CrNi₂Ir (P4/mmm) by r2SCAN meta-GGA -> volume 12.0 Å³ per atom
Y₃MgSc₃S₈ (R3̄m) by r2SCAN meta-GGA -> optical reflectivity R at 450 nm 8 %, optical reflectivity R at 550 nm 9 %, optical reflectivity R at 633 nm 34 %, optical reflectivity R at 650 nm 39 %
Na₂MnU₂(C₂O₄)₆·4H₂O (P1̄) by r²SCAN+U -> mean atoms-in-molecules (AIM) charge on Na 0.91 e, mean atoms-in-molecules (AIM) charge on Mn 1.62 e, mean atoms-in-molecules (AIM) charge on U 2.81 e, mean atoms-in-molecules (AIM) charge on H 0.64 e, mean atoms-in-molecules (AIM) charge on C 1.76 e, mean atoms-in-molecules (AIM) charge on O -1.26 e
CsRuP₄O₁₂ (P2₁) by r2SCAN meta-GGA -> net magnetization 0.045 T